We ran HSE06 on r2SCAN geometries on a Ga atom (bonded to 4 O; 3.69 Å from the defect) at interstitial H (charge -1; as H on metal; nearest metals Zn at 1.8 Å, In at 2.0 Å, Zn at 2.0 Å, Ga at 3.1 Å and Zn at 3.6 Å) in a-InGaZnO (In:Ga:Zn = 1:3:2) (remark: such values missed their lab check; a learned potential made the glass; usually not the lowest form at this charge; includes a lasting rearrangement of the glass) and found that its ⁷¹Ga quadrupolar coupling constant C_Q is 14.0 MHz. When Sb-site-doped InSb (F-43m) with 4.5×10²⁰ C atoms per cm³ (3.12% of that sublattice) (periodically arranged neutral impurities, cell dimensions from r2SCAN+rVV10 for the undoped crystal, no spin-orbit interaction) is calculated with TASK on r2SCAN geometries (remark: not checked against measurements), the E_VBM − EF of the pure host at equal hole concentration with a homogeneous compensating background charge is 0.210 eV. When an extra Ni atom in amorphous La2Si2O7 (charge 0, mean over cells) is calculated with r2SCAN+rVV10 on r2SCAN geometries (remark: not checked against measurements; a learned potential made the glass), the Em for migration 10 Å away from the lowest-energy site is 1.84 eV. We ran DFT-r2SCAN on Ir at the coincidence interface of Mo(001) with TiN(001) (one solute atom per 0.79 nm², matched at 8:9 surface cells, rotated by 45°, TiN strained by -0.7% and -0.7%) (remark: not checked against measurements; an idealized interface, with no sites tried inside the TiN; may not be fully relaxed) and found that its solute free-surface segregation energy, Mo fracture surface vs bulk Mo substitutional site (negative if favourable) is -1.27 eV.